DFT results

Within HSE06, the sodium iridium telluride NaIrTe2 (space group P6_3/mmc) (ε_biax = +1.5% in the (0001) plane) is found to have a computed smallest direct gap of 1.125 eV, an energy relative to the unstrained cell of 5.026 meV/atom and a mean in-plane stress, positive in tension of 2.040 GPa.

Within LDA, AlBP2 (space group P3m1) (P = 2.5 GPa) is found to have a computed smallest direct gap of 1.359 eV.

MgBaOPo (space group P6_3mc) was studied in HISS+SOC, where its computed smallest direct gap equals 2.046 eV.

InAl3P3Sb (space group P3m1) was studied in evGW@r²SCAN, where its computed smallest direct gap equals 1.500 eV.

Within GW (G₀W₀@PBE), YLaCN2O2 (space group P3m1) is found to have a computed smallest direct gap of 5.160 eV.

the magnesium cadmium zinc selenide Mg2Cd2ZnSe5 (space group Imm2) was studied in HSE06, where its computed smallest direct gap equals 2.276 eV, its hole mass (harmonic mean over directions) equals 0.661 m_e, its shear modulus (Hill average) equals 18.62 GPa, its Young's modulus (Hill average) equals 49.83 GPa, its Poisson's ratio (Hill average) equals 0.338 and its longitudinal speed of sound in a polycrystal equals 4.085 km/s.

Within HSE06, GaBAs2 (space group P-4m2) is found to have a computed smallest direct gap of 1.406 eV.

Zr3S2Se4 (space group P-3m1) (+2% (0001) biaxial strain, out-of-plane dimension fixed) was studied in HISS, where its computed smallest direct gap equals 1.978 eV.